Th2PtSi3 (space group Imm2) was studied in DFT (PBEsol), where its product λ⟨ω²⟩ of EPC constant and mean square phonon frequency equals 152 meV² and its logarithmically averaged phonon energy ħω_log equals 14.8 meV.